Simulation summary

formula, symmetry, system, functional, remark, result
zirconium titanium nickel silicide Zr₂TiNiSi₄, #6, -3% [010] uniaxial strain, r2SCAN meta-GGA, -, "electronic DOS in a window of about ±0.2 eV centered on the Fermi energy 0.474 states/eV per atom; strain energy Es 8.657 meV per atom; σ (uniaxial, tension positive) -5.766 GPa"
ruthenium nickel silicide RuNiSi₄, #166, under 2.5 GPa, DFT (PBE), -, electronic DOS in a window of about ±0.2 eV centered on the Fermi energy 0.345 states/eV per atom
ordered CoSi₀.₅Ge₀.₅, #26, -0.8% [100] uniaxial strain, DFT (PBE), -, "electronic DOS in a window of about ±0.2 eV centered on the Fermi energy 0.695 states/eV per atom; strain energy Es 0.268 meV per atom; σ (uniaxial, tension positive) -0.797 GPa"
L11 NiCu, R-3m, -, DFT (PBEsol), doubtful, electronic DOS in a window of about ±0.2 eV centered on the Fermi energy 0.837 states/eV per atom; spin polarization near the Fermi level -21.68 %
zirconium nickel telluride Zr₆NiTe₂, #189, ε_biax = -2.4% in the (101̄0) plane, rSCAN, -, electronic DOS in a window of about ±0.2 eV centered on the Fermi energy 0.552 states/eV per atom; strain energy Es 17.55 meV per atom; mean in-plane normal stress in the tension-positive convention -5.722 GPa
niobium selenide NbSe₂, -, "two-dimensional crystal, uniaxial strain εxx = -1%, x ∥ shortest lattice vector", DFT (PBE), -, electronic DOS in a window of about ±0.2 eV centered on the Fermi energy 0.902 states/eV per atom; strain energy Es 0.920 meV per atom; uniaxial stress (tension positive) -0.786 N/m
barium palladium arsenide BaPd₂As₂, #123, -, PBE+U, -, electronic DOS in a window of about ±0.2 eV centered on the Fermi energy 0.392 states/eV per atom
iron platinum boride Fe₃PtB₄, #44, -, r2SCAN meta-GGA, -, electronic DOS in a window of about ±0.2 eV centered on the Fermi energy 0.413 states/eV per atom; spin polarization near the Fermi level -21.63 %; max. atomic spin moment ms 2.361 Bohr magnetons
Lu-Au-In compound LuAu₂In, #225, ε_biax = +3% in the (001) plane, LDA+SOC, -, electronic DOS in a window of about ±0.2 eV centered on the Fermi energy 0.392 states/eV per atom; ⟨vF⟩ 8.423 10⁵ m/s
WMoN2, Pmm2, -, r2SCAN meta-GGA, -, electronic DOS in a window of about ±0.2 eV centered on the Fermi energy 0.507 states/eV per atom
indium gold antimonide InAuSb₂, #160, -, DFT-LDA, -, electronic DOS in a window of about ±0.2 eV centered on the Fermi energy 0.600 states/eV per atom; ⟨vF⟩ 6.364 10⁵ m/s
white tin (Sn), -, ε_biax = -2% in the (001) plane, PBE+D3, -, electronic DOS in a window of about ±0.2 eV centered on the Fermi energy 0.444 states/eV per atom; ⟨vF⟩ 12.97 10⁵ m/s
Co-Mg compound CoMg₂, #164, -, DFT (PBE), -, electronic DOS in a window of about ±0.2 eV centered on the Fermi energy 0.585 states/eV per atom; spin polarization near the Fermi level -33.53 %; max. atomic spin moment ms 1.338 Bohr magnetons
RuWO5, Amm2, -, r2SCAN meta-GGA, -, electronic DOS in a window of about ±0.2 eV centered on the Fermi energy 0.234 states/eV per atom
ZnCNi3, Pm-3m, -, DFT-LDA, -, electronic DOS in a window of about ±0.2 eV centered on the Fermi energy 0.799 states/eV per atom; Hill shear modulus 70.30 GPa; E_VRH 192.5 GPa; single-crystal elastic constant C11 438.3 GPa; single-crystal elastic constant C12 148.9 GPa; single-crystal elastic constant C44 41.36 GPa
strontium chromium rhenium oxide Sr₂CrReO₆, #225, -, r2SCAN meta-GGA, doubtful, electronic DOS in a window of about ±0.2 eV centered on the Fermi energy 0.251 states/eV per atom; spin polarization near the Fermi level -100 %; max. atomic spin moment ms 2.538 Bohr magnetons